First-principles data

MACE-MPA-0 (machine-learned potential) gives trigonal barium cadmium tin hydride BaCdSnH<sub>2</sub> in P3m1 an elastic constant C<sub>44</sub> of 29.81 GPa. Stillinger-Weber (force field) predicts that trigonal cadmium mercury zinc sulfide CdHgZn<sub>2</sub>S<sub>4</sub> in P3m1 has an elastic constant C<sub>44</sub> of 26.28 GPa, a polycrystalline Poisson's ratio ν (Hill average) of 0.326, a longitudinal acoustic velocity (polycrystalline average) of 4.861 km s⁻¹, an aggregate shear-wave velocity V<sub>S</sub> of 2.472 km s⁻¹ and a Debye temperature from elastic constants of 293.3 K.